gas-phase reaction Nb(NtBu)(OiPr)3 → Nb(NtBu)H(OiPr)2 + Me2CO by transition-state theory on ωB97M(2)//PBE0-D3(BJ) (remark: not checked against measurements; the saddle lies below the separated products) → log10 of the HPL rate constant k∞ in s⁻¹ at 200 °C -6.4, log10 of the HPL rate constant k∞ in s⁻¹ at 300 °C -2.8, log10 of the HPL rate constant k∞ in s⁻¹ at 400 °C -0.3